{"compound": "CaZnBi₂", "space_group": "I4/mmm, no. 139", "method": "r²SCAN+rVV10", "remark": "with spin-orbit coupling", "energy above competing phases [meV/atom]": 56}
{"compound": "Ag₂HgSnTe₂S₂", "space_group": "C2, no. 5", "method": "r²SCAN+rVV10", "remark": "with spin-orbit coupling", "energy above competing phases [meV/atom]": 61}